Compound  Symmetry  Theory  Result
InGa<sub>2</sub>Sb<sub>3</sub>  #9  r2SCAN + spin-orbit coupling  magnitude of the valence-band spin splitting 0.00 meV; spin-orbit-induced spin splitting in the conduction band 0.00 meV; SOC-induced spin-splitting parameter α (conduction band) 0.48 eV Å
BiCuP<sub>2</sub>Se<sub>6</sub>  #148  r2SCAN + spin-orbit coupling  magnitude of the valence-band spin splitting 0.00 meV; valence-band spin-splitting constant 0.00 eV Å; spin-orbit-induced spin splitting in the conduction band 0.00 meV; SOC-induced spin-splitting parameter α (conduction band) 0.00 eV Å
Se  #9  r2SCAN + spin-orbit coupling  magnitude of the valence-band spin splitting 68 meV; valence-band spin-splitting constant 0.46 eV Å; spin-orbit-induced spin splitting in the conduction band 75 meV
C<sub>15</sub>H<sub>18</sub>FeLiN  #2  r2SCAN + spin-orbit coupling  magnitude of the valence-band spin splitting 0.00 meV; valence-band spin-splitting constant 0.00 eV Å; spin-orbit-induced spin splitting in the conduction band 0.00 meV; SOC-induced spin-splitting parameter α (conduction band) 0.00 eV Å
La<sub>2</sub>Mo<sub>2</sub>O<sub>9</sub>  #1  r2SCAN + spin-orbit coupling  magnitude of the valence-band spin splitting 7 meV; spin-orbit-induced spin splitting in the conduction band 8 meV
Na2MgGeCl6  R3  r2SCAN + spin-orbit coupling  magnitude of the valence-band spin splitting 4 meV; spin-orbit-induced spin splitting in the conduction band 2 meV; SOC-induced spin-splitting parameter α (conduction band) 0.08 eV Å
Na<sub>5</sub>AuCl<sub>4</sub>  #139  r2SCAN + spin-orbit coupling  magnitude of the valence-band spin splitting 0.00 meV; valence-band spin-splitting constant 0.00 eV Å; spin-orbit-induced spin splitting in the conduction band 0.00 meV; SOC-induced spin-splitting parameter α (conduction band) 0.00 eV Å
Lu<sub>2</sub>O<sub>2</sub>(CO<sub>3</sub>)  #63  r2SCAN + spin-orbit coupling  magnitude of the valence-band spin splitting 0.00 meV; valence-band spin-splitting constant 0.00 eV Å; spin-orbit-induced spin splitting in the conduction band 0.00 meV; SOC-induced spin-splitting parameter α (conduction band) 0.00 eV Å
Ba<sub>3</sub>SiO<sub>3</sub>(PO<sub>4</sub>)(OH)  #5  r2SCAN + spin-orbit coupling  magnitude of the valence-band spin splitting 0.00 meV; spin-orbit-induced spin splitting in the conduction band 0.00 meV
(NH<sub>4</sub>)<sub>2</sub>Se<sub>2</sub>  #38  r2SCAN + spin-orbit coupling  magnitude of the valence-band spin splitting 0.00 meV; spin-orbit-induced spin splitting in the conduction band 0.00 meV
Ge3N4  P31c  r2SCAN + spin-orbit coupling  magnitude of the valence-band spin splitting 0.00 meV; spin-orbit-induced spin splitting in the conduction band 0.00 meV
Rb<sub>3</sub>MoN<sub>3</sub>  #63  r2SCAN + spin-orbit coupling  magnitude of the valence-band spin splitting 0.00 meV; valence-band spin-splitting constant 0.00 eV Å; spin-orbit-induced spin splitting in the conduction band 0.00 meV; SOC-induced spin-splitting parameter α (conduction band) 0.00 eV Å
Cs2PdAs2  Cmcm  r2SCAN + spin-orbit coupling  magnitude of the valence-band spin splitting 0.00 meV; valence-band spin-splitting constant 0.00 eV Å; spin-orbit-induced spin splitting in the conduction band 0.00 meV; SOC-induced spin-splitting parameter α (conduction band) 0.00 eV Å
ordered Mg<sub>0.75</sub>Hg<sub>0.25</sub>Cl<sub>2</sub>  #166  r2SCAN + spin-orbit coupling  magnitude of the valence-band spin splitting 0.00 meV; valence-band spin-splitting constant 0.00 eV Å; spin-orbit-induced spin splitting in the conduction band 0.00 meV; SOC-induced spin-splitting parameter α (conduction band) 0.00 eV Å
Rb<sub>3</sub>PaGe<sub>2</sub>O<sub>8</sub>  #164  r2SCAN + spin-orbit coupling  magnitude of the valence-band spin splitting 0.00 meV; valence-band spin-splitting constant 0.00 eV Å; spin-orbit-induced spin splitting in the conduction band 0.00 meV; SOC-induced spin-splitting parameter α (conduction band) 0.00 eV Å
Fr<sub>2</sub>ZnGe  #63  r2SCAN + spin-orbit coupling  magnitude of the valence-band spin splitting 0.00 meV; valence-band spin-splitting constant 0.00 eV Å; spin-orbit-induced spin splitting in the conduction band 0.00 meV; SOC-induced spin-splitting parameter α (conduction band) 0.00 eV Å